When a N monovacancy (V(N)) in AlN (charge +1, atom: Al with 3 N at 1.87 to 1.88 Å, 1.9 Å from the defect) is calculated with r²SCAN (remark: the vacancy's electrons may be shared out unevenly), the QTAIM atomic charge of Al in the ground state is 1.81 e and the change in Al Bader charge relative to the perfect crystal is -0.59 e.
We ran r2SCAN on r2SCAN+rVV10 geometries on a surface Al atom (bonded to 3 O, and to C of the adsorbate; 0.3 Å above the adsorbate-free surface's top heavy atom) beside reacted AlMe2(OiPr) (split into C4H10AlO (on Al and O) and CH3 (on Al)) on bare (0001) surface of α-Al2O3 (areal coverage of 0.73 per square nanometer) (remark: other products may be lower) and found that its Q_Bader of Al (ground state) is 2.46 e and its Al Bader charge (core-hole state, incl. hole charge) is 2.85 e.